When Ag2AuSbSe4 [I-4] is calculated with r²SCAN+rVV10, the Fermi-level DOS projected onto Ag 4d orbitals (per eV per Ag atom) is 0.013, the Fermi-level DOS projected onto Au 5d orbitals (per eV per Au atom) is 0.028, the Fermi-level DOS projected onto Sb 5s orbitals (per eV per Sb atom) is 0.002, the Fermi-level DOS projected onto Sb 5p orbitals (per eV per Sb atom) is 0.002 and the Fermi-level DOS projected onto Se 4p orbitals (per eV per Se atom) is 0.032.
We ran r2SCAN on PtGaSi (platinum gallium silicide) [P4/nmm] and found that its optical dielectric constant (real part, 633 nm) is -7.2 and its Im(ε) at 633 nm is 8.9.
We ran r2SCAN on KLi3GeO4 [P-1] and found that its elastic stiffness C45 is 0.0 GPa, its elastic stiffness C46 is -3.1 GPa and its elastic stiffness C56 is -1.7 GPa.
When the Ca-Mg-Ag compound CaMgAg4 [C2/m] is calculated with r2SCAN, the average volume of calcium atoms by Bader partitioning is 13.5 Å³, the average volume of magnesium atoms by Bader partitioning is 6.6 Å³ and the average volume of silver atoms by Bader partitioning is 24.9 Å³.
We ran r2SCAN on the Y-Mg-Pd compound YMg2Pd9 [R-3m] and found that its CIELAB lightness L* is 82, its colour parameter a* is 1, its b* coordinate in CIELAB colour space is 4 and its colour coordinate C* (CIELAB) is 4.
When RaLaCoIrO6 [P1] is calculated with r²SCAN+U shifted to the HSE06 gap, the n∞ is 2.71, the ε∞ is 7.35, the real part of the complex refractive index at 589 nm is 2.80, the Δn (long-wavelength limit) is 0.201, the birefringence at 589 nm is 0.690 and the optical absorption edge at 1 μm⁻¹ (direct transitions only) is 1.25 eV.
We ran r2SCAN on the La-Y-Ni compound La2YNi2 [Cmmm] and found that its elastic stiffness C11 is 66.0 GPa, its elastic stiffness C12 is 49.2 GPa, its elastic stiffness C13 is 40.7 GPa, its elastic stiffness C22 is 68.6 GPa, its elastic stiffness C23 is 44.9 GPa and its elastic stiffness C33 is 77.7 GPa.
We ran r2SCAN on CaSc2Ag3 [P4/mmm] and found that its absolute value of the nuclear quadrupole coupling constant of scandium is 3.33 MHz and its highest ν_NQR(Sc) is 0.713 MHz.
We ran r2SCAN on CuZn3O(PO4)2 [C2/m] and found that its electric field gradient Vzz at Cu is -20.4 ×10²¹ V/m², its (Vxx − Vyy)/Vzz at the Cu site is 0.10, its absolute value of the nuclear quadrupole coupling constant of copper is 108 MHz and its highest ν_NQR(Cu) is 54.2 MHz.
We ran r2SCAN on CsCm(SeO4)2 [P-3] and found that its average volume of cesium atoms by Bader partitioning is 37.8 Å³, its mean Bader volume per curium atom is 18.0 Å³, its average volume of selenium atoms by Bader partitioning is 8.6 Å³ and its average volume of oxygen atoms by Bader partitioning is 18.8 Å³.
When the Ca-Mg-Au compound Ca4MgAu [C2/c] is calculated with r2SCAN, the CIELAB lightness L* is 89, the colour parameter a* is -1, the b* coordinate in CIELAB colour space is 6 and the colour coordinate C* (CIELAB) is 6.
When CaLaRu2Si4 (calcium lanthanum ruthenium silicide) [Pm] is calculated with r2SCAN (remark: metallic, and in good metals electrons carry most of the heat), the bulk/shear modulus ratio is 1.99, the longitudinal sound velocity is 6.04 km/s, the shear-wave speed cs is 3.31 km/s, the mean acoustic wave velocity is 3.69 km/s, the θD is 415 K and the κph,min is 1.0 W/(m K).